Calculated properties

Within ωB97M-V//ωB97X-D3(BJ), the gas-phase dissociation Cu(OH)(dmap)⁻ (rearranged) → Cu(dmap) + OH⁻ (dmap: 1-dimethylamino-2-propoxo) (remark: not checked against measurements; the double hybrid and the other functionals disagree) is found to have a dissociation energy D_0 of 3.36 eV.
the dissociation of gaseous Mo(CO)2⁻ into Mo(CO)⁻ and CO was studied in ωB97M-V//ωB97X-D3(BJ) (remark: not checked against measurements; unsure, as CCSD(T) disagrees; a ground state's spin is unsure; spin-contaminated), where its dissociation energy D_0 equals 1.81 eV.
Within ωB97M-V//ωB97X-D3(BJ), the Zn(SiH3)⁺ + H dissociation pathway of isolated ZnH(SiH3)⁺ (remark: not checked against measurements) is found to have a dissociation energy D_0 of 0.98 eV.
the gas-phase dissociation 4-MeOC6H4NH2⁺ → C7H8NO⁺ (SMILES COc1ccc([NH])cc1) + H (parent molecule: 4-methoxyaniline) was studied in ωB97M-V//ωB97X-D3(BJ) (remark: not checked against measurements), where its dissociation energy D_0 equals 3.81 eV.
the gas-phase dissociation InH(NMe2)⁻ → In(NMe2) + H⁻ was studied in ωB97M-V//ωB97X-D3(BJ) (remark: not checked against measurements), where its dissociation energy D_0 equals 2.02 eV.
Within ωB97M-V//ωB97X-D3(BJ), the gas-phase dissociation MeNO2⁺ → CH2NO2 + H⁺ (parent molecule: nitromethane) (remark: not checked against measurements) is found to have a dissociation energy D_0 of 6.68 eV.
Within ωB97M-V//ωB97X-D3(BJ), the gas-phase dissociation Cu(acac)(CNMe)⁺ → Cu(CNMe) + acac⁺ (rearranged) (CNMe: methyl isocyanide, acac: acetylacetonato) (remark: not checked against measurements; the double hybrid and the other functionals disagree) is found to have a dissociation energy D_0 of 5.81 eV.
the gas-phase dissociation InCl2(OH2)⁻ → InCl(OH2)⁻ (as loosely held pieces) + Cl was studied in ωB97M-V//ωB97X-D3(BJ) (remark: not checked against measurements), where its dissociation energy D_0 equals 4.82 eV.